Computed values

formula, space group, case, functional, remark, result
Hf3Cr3As2P, P-6, -, MACE-MPA-0 (machine-learned potential), doubtful: it relaxed to a cell whose proportions differ from the given one's by over 8%, volume 15.3 A^3/atom
Sc-Ir-Ga compound Sc3Ir2Ga3, #157, "neutral Ir interstitial, relative to the pure elements, supercell of 24 atoms", DFT-r2SCAN, -, E_f -2.01 eV